With r²SCAN+rVV10//rev-vdW-DF2, we obtain for Si₂H₆ adsorbed on Mo(110) already carrying 8.9 Cl adatoms per square nanometre (surface cell area 1.12 nm²) (remark: a rough estimate, and no saddle) an E_pen through the adlayer (relative to the gas phase) of 0.30 eV.